DFT results

GGA-PBEsol run on 4H-silicon carbide (space group No. 186), carbon-site gallium (Ga(C)), 4H, C(h) site, charge state +2, 3 unpaired electrons (remark: its small supercell probably lowers the symmetry; from a small supercell, whose images affect the defect strongly) finished: nearest-neighbor Ga–Si distance (4 Si atoms) = 2.24 Å, Ga–Si bond-stretching force constant (4 nearest Si neighbours) = 11.0 eV/Å²
GGA-PBEsol run on diamond cubic silicon (space group No. 227), substitutional gallium impurity (Ga(Si)), q = -1 finished: nearest-neighbor Ga–Si distance (4 Si atoms) = 2.37 Å, Ga–Si bond-stretching force constant (4 nearest Si neighbours) = 7.2 eV/Å²
HSE06 hybrid DFT run on zinc-blende Ge₀.₅Si₀.₅, germanium-site gallium (Ga(Ge)), ordered host, defect in charge state -1 finished: nearest-neighbor Ga–Si distance (4 Si atoms) = 2.39 Å, Ga–Si bond-stretching force constant (4 nearest Si neighbours) = 7.3 eV/Å²